Simulation summary

electron-attachment-induced fragmentation of vapor-phase IrOBr3 into IrOBr2⁻ and neutral Br by PBE0-D3(BJ)//ωB97X-D3(BJ) (remark: not checked against measurements) -> thermochemical threshold Eth(0 K) -1.00 eV
electron-attachment-induced SH loss from gas-phase Sb(SH)3 giving Sb(SH)2⁻ by ωB97M-V//ωB97X-D3(BJ) (remark: not checked against measurements) -> thermochemical threshold Eth(0 K) 0.66 eV